Compound & Symmetry & System & Method & Result \\
\hline
wurtzite AlN & - & substitutional Be impurity at the Al site adjacent to a substitutional Hf impurity at the Al site & HSE06 & transition level above valence band (+1/0) 0.46 eV; transition level below conduction band (+1/0) 5.14 eV; transition level above valence band (0/-1) 5.38 eV; transition level below conduction band (0/-1) 0.22 eV \\
BaCrP$_{2}$O$_{7}$ (011) & P$\bar{1}$, triclinic & terminated by O over O and Ba, from the bulk band edges & r²SCAN+U & ionization potential 4.50 eV \\